| Formula | Symmetry | Case | Method | Formation energy [eV per atom] |
|---|---|---|---|---|
| CaYSi2 | Amm2 | - | r2SCAN meta-GGA | -0.7 |
| CdIr8La16Ni7O48 | P-1, #2 | - | r2SCAN+U | -2.5 |
| double perovskite BiO6SmSr2 | - | - | HSE06 hybrid DFT | -2.4 |
| Ca7HgO32Sr24 | R3m, #160 | ISPIN = 1 | PBE0 | -2.7 |
| Ge5Te6 | R-3m, #166 | - | HSE06 hybrid DFT | 0.0 |
| Co2Se3V | P21/m, #11 | - | r2SCAN+rVV10 | -0.5 |
| GaN4PZn2 | I-4, #82 | - | r2SCAN meta-GGA | -0.6 |
| Mg2Rh | I4/mmm | - | OFR2 | -0.4 |